Simulation summary

| compound | space group | theory | average volume per atom [A^3/atom] |
|---|---|---|---|
| Zr4CuGa | P4/mcc | r2SCAN+rVV10 | 20 |